Computed values

| formula | symmetry | theory | result | measured |
|---|---|---|---|---|
| Mg2YSbO6 | R3 | DFT (r2SCAN) | volume 11.6 Å³/atom | - |
| Pb3SnS2Se2 | Pmm2 | hybrid DFT (HSE06) | formation energy -0.52 eV/atom | - |
| ordered Be3Cd0.5Hg0.5S4 | #216 | TPSSh | calculated smallest direct gap 3.354 eV; median energy of the optical transitions 7.767 eV | - |
| cubic HfO2 | #225 | DFT-PBEsol | bulk modulus 272 GPa | HfO2 (PbCl2 type, Pnma): bulk modulus 340 GPa |